Formula  Space group  Theory  Density of states at the Fermi energy [per eV per atom]
TiZnInGa  Pmmm  r²SCAN  0.29
Y₄SbSe₂  Cmcm  r2SCAN+rVV10  0.55
Sr₃Pd₂Au₂Ge₄  Immm  r²SCAN  0.50
La₂Ni₃As₄  P4̄m2  r²SCAN  0.42
La2ScPt3Ga4  P-4m2  r²SCAN  0.60
Cu₂BSe₃  Cmc2₁  r²SCAN  0.61
Zr2TiCo3  Imma  r²SCAN  0.55
LaRhAl  Pnma  r²SCAN  0.60
BaSr₂Au₄  Immm  r²SCAN  0.43
Ta2Nb10InSn3  Pmmm  r²SCAN  1.30
Sc2RuBi  P4/mmm  r²SCAN  0.28
Pd₆CuAs  I4/mmm  r²SCAN  0.51